Calculated properties

LaYAgAl (space group P4mm), Pb on the Al site, 1 in every 8 substituted / PET-MAD-S 1.6 (machine-learned potential) / energy of substitution: -0.30 eV
ordered GaSe0.25S0.75 (space group C2/m), two-dimensional crystal, 2 layers thick / vdW-DF3-opt1 / E_vac − E_VBM: 5.95 eV
Mg2CdHgZn2Te6 (space group C2) / DFT-PBEsol / avg. distance from Hg to its 4 NNs: 2.809 Å / avg. distance from Cd to its 4 NNs: 2.797 Å
ScHf2Co4Si4 (space group C2/m), Ti on the Hf site, 1 in every 6 substituted / DFT-PBEsol / average DOS within approximately ±0.4 eV of the Fermi level: 0.634 states/eV per atom
Ag3Al (space group C2/c), neutral Ag vacancy (next to 8 Ag and 4 Al), 32-atom cell / N12 / average DOS within approximately ±0.4 eV of the Fermi level: 0.304 states/eV per atom
SrLaAgSe3 (space group P21/m), (100) surface, 15.3 Å film / DFT-r2SCAN / E_vac − E_VBM: 5.47 eV
Hf3RhCu2 (space group P4/mmm) / DFT-PBEsol / elastic constant C33: 188.0 GPa / elastic constant C44: 54.95 GPa / Hill-averaged Poisson ratio: 0.389
heazlewoodite (nickel subsulfide), (0001) face, 4.7-Å-thick slab / DFT (LDA) (remark: doubtful: it includes the strain energy of another functional's geometry) / surface energy: 1.76 J/m²